Calculated properties

[MACE-MPA-0 (machine-learned potential)] hexagonal BiGaTi3Zr3Sb (space group P-6, hexagonal): polycrystalline shear modulus in the Voigt-Reuss-Hill approximation = 61.30 GPa, Hill Young's modulus EH = 156.5 GPa, max. Γ phonon freq. (computed cell) = 234.8 1/cm, energy of mixing ΔE_mix (reference states: Zr3Ti3GaSb2 and Zr3Ti3GaBi2, both in space group P-62m) = 0.390 meV/atom, isotropic Poisson ratio (VRH) = 0.276, longitudinal wave velocity of the polycrystalline aggregate = 5.171 km/s
[HSE12] La4Zn2O (space group I4/mmm), (001) surface, 14.6 Å film (remark: doubtful: it includes the strain energy of another functional's geometry): γ_surf = 0.8 J/m2